DFT results

Within DFT (LDA), WMoSe2Te2 (P3m1) (-2.4% uniaxial strain along [1-100]) is found to have a calculated band gap of 0.40 eV.

Within MACE-MPA-0 (machine-learned potential), Ru6Ta5Ti (P2/m) ((010) plane strained biaxially by -1%) is found to have a total energy per atom referenced to zero strain of 3.412 meV/atom and a mean in-plane stress σ∥ (positive = tensile) of -3.491 GPa.

Within DFT (r2SCAN), La2TiBiO6 (P4/mmm) (remark: doubtful: it includes the strain energy of another functional's geometry) is found to have an E_f of -2.57 eV per atom.

Within DFT (PBE), CuCeSrO4 (I4mm) (pressurized to 10 GPa) is found to have a volume per atom of 12.4 Å^3/atom.

Within GW (G0W0@PBE), Ti2N2O (Cmc21) (uniaxially strained by -3% along [100]) is found to have a calculated band gap of 3.41 eV.

As measured, unstrained AlCl3 (C2/m) has a refractive index of 1.56 (at 589 nm). AlCl3 (C2/m) (-1.5% biaxial strain in the (001) plane) was studied in PBE+D3(BJ), where its lowest zone-centre optic mode frequency (negative when imaginary) equals 118.3 cm⁻¹, its average high-frequency dielectric constant equals 3.149 and its long-wavelength index of refraction (isotropic average) equals 1.775.

Within DFT (PBE), GaInNAs (Pm) ((001) plane strained biaxially by +0.5%) is found to have a calculated band gap of 0.00 eV.

ordered K0.5Na0.5H (P4/mmm) (applied [110]–[001] shear of +3%) was studied in HSE06@PBE, where its calculated band gap equals 3.46 eV.

Within vdW-DF, AlPdLi2 (F-43m) is found to have an E_f of -0.56 eV per atom.

Within hybrid DFT (HSE06), MnCd2SeTe2 (Imm2) ((001) plane strained biaxially by -2%) is found to have a calculated band gap of 1.40 eV.

Within PBE+D3(BJ), GaInSeTe (Cm) ((100) plane strained biaxially by -1.5%) is found to have a first-shell Se bond distance (max.) of 2.640 Å and a perpendicular strain ε⊥ along the (100) normal of 1.089 %.

SnSi3Ge4 (P3m1) (-1% biaxial strain in the (11-20) plane) was studied in DFT (PBEsol), where its volume per atom equals 22.7 Å^3/atom.

Within hybrid DFT (HSE06), ordered Hf0.25Ti0.75O2 (C222) ((001) plane strained biaxially by -2%) is found to have a calculated direct gap Eg,dir of 3.684 eV.

Sn2CGe (R3m) ((0001) plane strained biaxially by +0.75%) was studied in MACE-MPA-0 (machine-learned potential), where its total energy per atom referenced to zero strain equals 0.799 meV/atom and its mean in-plane stress σ∥ (positive = tensile) equals 0.770 GPa.

AlInO3 (I4/mcm) was studied in vdW-DF-cx, where its volume per atom equals 10.1 Å^3/atom.

Within r²SCAN+D3(BJ), GaIn3Se2S2 (P3m1) ((0001) plane strained biaxially by -3.6%) is found to have a calculated direct gap Eg,dir of 1.759 eV.